PbZn3Se2Te2 [#6] / GGA-PBEsol / formation energy per atom: -0.4 eV per atom
CrI3 (chromium iodide), two-dimensional structure / SevenNet-0 (machine-learned potential) / formation energy per atom: -0.6 eV per atom
ordered In0.75Al0.25As [#160] / GGA-PBE / formation energy per atom: -0.3 eV per atom
Fe-Co-Ni compound Fe3Co4Ni5 [#47] / r²SCAN (remark: doubtful: it includes the strain energy of another functional's geometry) / formation energy per atom: -0.1 eV per atom
ordered W0.5Mo0.5O2 [#187] / GGA-PBE (remark: doubtful: it includes the strain energy of another functional's geometry) / formation energy per atom: -1.9 eV per atom
ordered Mg0.5Zn0.5O [#166] / WC / formation energy per atom: -2.1 eV per atom
MgTe (magnesium telluride) [#194] / PET-MAD-S 1.6 (machine-learned potential) / formation energy per atom: -1.0 eV per atom; vs experiment: MgTe (wurtzite, P63mc): formation enthalpy -209.3 kJ/mol (298 K)
Zr2CO [#227] / SevenNet-0 (machine-learned potential) / formation energy per atom: -1.8 eV per atom
ScLu2AlO6 (scandium lutetium aluminum oxide) [#146] / WC / formation energy per atom: -3.6 eV per atom
GeSn2C3 [P3m1] / rev-vdW-DF2 / formation energy per atom: 1.1 eV per atom
Sn2C3Si3 [P3m1] / GGA-PBEsol / formation energy per atom: 0.4 eV per atom
Sn4S3Te [R-3m] / GGA-PBEsol / formation energy per atom: -0.4 eV per atom
CaPbH4 (calcium lead hydride) [#187] / WC (remark: doubtful: it includes the strain energy of another functional's geometry) / formation energy per atom: -0.1 eV per atom
Sc-Hf-Ru compound ScHfRu2 [#123] / PET-MAD-S 1.6 (machine-learned potential) / formation energy per atom: -0.8 eV per atom
In2Se2HI [#25] / PBE+D3(BJ) / formation energy per atom: -0.1 eV per atom
LaLuSi2O7 [C2] / revPBE (remark: doubtful: it includes the strain energy of another functional's geometry) / formation energy per atom: -3.0 eV per atom
SnWTe4 [P2/m] / GGA-PBEsol / formation energy per atom: 0.0 eV per atom
In2Ga2NSb3 [R3m] / GGA-PBEsol (remark: doubtful: it includes the strain energy of another functional's geometry) / formation energy per atom: 0.2 eV per atom
Cu3PBi [#25] / GGA-PBEsol / formation energy per atom: 0.1 eV per atom
NbW4GeSi9 [#107] / MACE-MPA-0 (machine-learned potential) / formation energy per atom: -0.3 eV per atom
Fe2GaAs (iron gallium arsenide) [#4] / GGA-PBE (remark: doubtful: it includes the strain energy of another functional's geometry) / formation energy per atom: 0.0 eV per atom
Al2SeS, sheet / GGA-PBEsol / formation energy per atom: -0.8 eV per atom
InLi7O4 [C2/m] / GGA-PBE / formation energy per atom: -1.4 eV per atom
SrZn2Si2 (strontium zinc silicide) [#164] / optB86b-vdW / formation energy per atom: -0.1 eV per atom
K2LiMnF6 (potassium lithium manganese fluoride) [#225] / GGA-PBEsol / formation energy per atom: -2.7 eV per atom
Sr2Hf2SiCl5 [#71] / vdW-DF2 / formation energy per atom: -1.8 eV per atom
ordered Mg0.25Cd0.75O [#8] / GGA-PBE / formation energy per atom: -1.4 eV per atom
tetradymite-type Sb2SeTe2 / rev-vdW-DF2 / formation energy per atom: -0.2 eV per atom
NbMo2Se4 (niobium molybdenum selenide) [#12] / r²SCAN (remark: doubtful: it includes the strain energy of another functional's geometry) / formation energy per atom: -0.6 eV per atom
LiTi2S4 (lithium titanium sulfide) [#227] / GGA-PBEsol / formation energy per atom: -1.4 eV per atom
AgSrN (silver strontium nitride) [#131] / GGA-PBE / formation energy per atom: -0.2 eV per atom
WVSSe3, two-dimensional structure / PET-OMat-S (machine-learned potential) / formation energy per atom: -0.7 eV per atom